polar orthorhombic Hf0.5Zr0.5O2 (space group 29) with cation-site Sr at 3.12% and compensating O vacancies on 1.56% of the O sublattice, (111) film with ε_xx = ε_yy = +3% in the film plane, one quasirandom Zr16Hf15SrO63 supercell, monodomain, index 1 for the long axis, index 3 for the polarization direction relative to fluorite / LDA (remark: not checked against measurements; functionals disagree widely) / piezoelectric constant d33,f of a clamped film (along its normal): 3.94 pm/V
CuHf2Sb3 [P-4m2, #115], cell and coordinates from the r²SCAN meta-GGA / LAK + Boltzmann transport with a constant mean free path (remark: the same calculation in r2SCAN missed its lab check; a component's sign depends on the scattering that is assumed; so anisotropic that a polycrystal's value can lie far from the mean) / ordinary weak-field Hall coefficient at 295 K (negative if electron-like) (field along a): -0.780 ×10⁻¹⁰ m³/C / ordinary weak-field Hall coefficient at 295 K (negative if electron-like) (field along c): 2.97 ×10⁻¹⁰ m³/C / ordinary weak-field Hall coefficient at 295 K (negative if electron-like) (averaged over directions): 0.470 ×10⁻¹⁰ m³/C
amorphous In-Ga-Zn oxide (In:Ga:Zn = 2:1:1), In atom (bonded to 5 O at 2.11 to 2.37 Å), defect-free, quenched sample 4 / r²SCAN (remark: such values missed their lab check, which had only other elements; a learned potential made the glass) / quadrupole coupling C_Q of ¹¹⁵In: -210 MHz / field-gradient asymmetry η: 0.51
amorphous InGaO_x (In/Ga = 1/1), In atom (with a share of the trapped electrons; neighbours O at 2.07, 2.21, 2.31 and 2.58 Å; nearest metal Ga at 2.70 Å; 2.06 Å from the defect) at an O vacancy holding one H (charge -1; as H on metal; the missing O was bonded to 4 In; nearest metals In at 2.1 Å, In at 2.3 Å, In at 2.3 Å, In at 2.6 Å and Ga at 3.1 Å) / HSE06 ΔSCF on r²SCAN geometries (remark: not checked against measurements; a learned potential made the glass; it may ionize in a larger cell; metals trap two of the electrons, and in HSE06 such forms are almost never as stable as charge +1; without the cell's charged background, about 0.2 eV higher per unit of positive charge) / core-level In 3d binding-energy shift (relative to its element's mean in the defect-free film): -1.16 eV
bare TiN(100), reaction thiophene → C4H4S* (with its ring open), 1.16 nm² cell / rev-vdW-DF2//r²SCAN+rVV10 (remark: r2SCAN+rVV10 missed its lab check on barriers) / activation barrier (from the adsorbed state): 0.84 eV / transition-state energy (relative to the separated reactants): -0.07 eV
amorphous phase of In-Ga-Zn-O with 4:1:1 cation stoichiometry, In atom (bonded to 4 O; to 6 O without the defect; 2.55 Å from the defect) at an O vacancy holding one H (charge -1; as H on metal; the missing O was bonded to 3 In and 1 Ga; nearest metals In at 1.6 Å, In at 1.7 Å, In at 2.5 Å, In at 3.3 Å and In at 3.4 Å) / LAK on r²SCAN geometries (remark: such values missed their lab check, which had only other elements; a learned potential made the glass; it may ionize in a larger cell; metals trap two of the electrons, and in HSE06 such forms are almost never as stable as charge +1) / quadrupole coupling C_Q of ¹¹⁵In: 221 MHz
the reaction CH2C(C)C* → CHC(C)C* + H* on Ni(111) / harmonic transition-state theory on optB88-vdW//rev-vdW-DF2 (remark: the same calculation in rev-vdW-DF2 missed its lab check on barriers) / log10 of the forward rate constant in s⁻¹ (200 °C): 2.6 / log10 of the forward rate constant in s⁻¹ (300 °C): 4.3 / log10 of the forward rate constant in s⁻¹ (400 °C): 5.6 / log10 of the backward rate constant in s⁻¹ (300 °C, per site at unit coverages): 8.4
isolated system of one neutral helium atom and one neutral tin atom, classical trajectories on the repulsive branch of the lowest potential curve found, at the stated c.m. energy / scalar-relativistic LDA (remark: not checked against measurements) / momentum-transfer cross section (at 100 eV): 1.76 Å² / momentum-transfer cross section (at 300 eV): 0.871 Å² / momentum-transfer cross section (at 1000 eV): 0.357 Å² / momentum-transfer cross section (at 3000 eV): 0.132 Å²
c-Si, Pt-C pair (Pt_{Si}–C_{i}), charge -1, spin 1/2, about Cs symmetry, nucleus: Si with 4 Si at 2.33 to 2.37 Å, 3.29 Å from the atom with the most spin, mean of 2 alike / HSE / net spin on the atom (in its Voronoi cell): 0.040 electrons / net s spin on the atom (in its PAW sphere): 0.006 electrons / net p spin on the atom (in its PAW sphere): 0.016 electrons / net d spin on the atom (in its PAW sphere): 0.001 electrons
elementary step CH3NC(CH3)NCH* + O* → CH3NC(CH3)NC* + OH* on Ru(0001) / optB88-vdW//rev-vdW-DF2 (remark: not checked against measurements) / reaction energy (each species adsorbed separately): 0.61 eV
surface reaction *HF → *F + *H on the Mo(110) surface already carrying 7.1 fluorine atoms per nm², supercell area of 1.12 nm² / RPBE//rev-vdW-DF2 (remark: not checked against measurements; the layer rearranges into a higher form than its reference, and a lower one may exist; an adsorbed state may be short-lived) / reaction energy (each species adsorbed separately): -0.97 eV
gas-phase oxidative addition RhCp(CO) + H2O → RhHCp(OH)(CO) / PBE0-D3(BJ)//ωB97X-D3(BJ) (remark: the same calculation in ωB97M-V missed its lab check on activation energies) / activation enthalpy at 298 K (from separated reactants, singlet path): 11.9 kJ/mol
surface step Al(CH3)3I* + ScI2* → Al(CH3)2I* + Sc(CH3)I2* on the Al/Sc-terminated (111) face of Al3Sc / optB88-vdW//rev-vdW-DF2 (remark: this method puts whole depositions too far uphill; an adsorbate has partly split) / reaction energy (each species adsorbed separately): -0.55 eV
the aqueous cleavage of the Si-N bond of Si(NH2)2F-NHSiH3 (a cluster model of silicon nitride) by OH⁻, no further explicit waters, etchant at 1 mol/L, associative path / DLPNO-CCSD(T)/CBS//B3LYP-D4 plus ωB97M-V/SMD solvation (remark: this method missed its lab check; the change with temperature is unreliable; with so few waters the separated reactants lie too high, so the etchant seems too reactive; ωB97M-V's Si-N barriers are far below those from measured etch rates) / log10 of the Eyring rate per bond in s⁻¹ (80 °C, 1 mol/L of etchant): 2.1
amorphous In-Ga-Zn oxide (In:Ga:Zn = 2:2:1), O atom (bonded to 1 In, 1 Ga and 2 Zn at 1.91 to 2.15 Å), defect-free, quenched sample 8 / HSE06 on r²SCAN geometries (remark: such values missed their lab check; a learned potential made the glass) / quadrupole coupling C_Q of ¹⁷O: -3.62 MHz
Σ3 (112)[1-10] symmetric tilt CSL boundary in CsCl-type RhAl with Rh substituted by Ta, one solute per 0.87 nm² of boundary area / r²SCAN (remark: not checked against measurements) / Rice-Wang change in the work of separation per solute atom (negative if embrittling) (solute left where the cleavage finds it): 0.69 eV / change in the work of separation per area (solute left where the cleavage finds it): 0.13 J/m² / free-surface segregation energy from a substitutional site in bulk RhAl (negative if bound) (solute left where the cleavage finds it): -0.50 eV